DFT results

ordered Hf$_{0.5}$Ti$_{0.5}$Nb$_{3}$ (space group Cmmm) by MACE-MPA-0 (machine-learned potential) → heat of formation 0.05 eV per atom
Au$_{2}$SnY$_{2}$ (space group Immm) by DFT (PBEsol) → heat of formation -0.81 eV per atom
VMo2N3 (space group R32) by WC → heat of formation -0.83 eV per atom
Ti2NbC2 (space group C2/c) by DFT (PBEsol) → heat of formation -0.76 eV per atom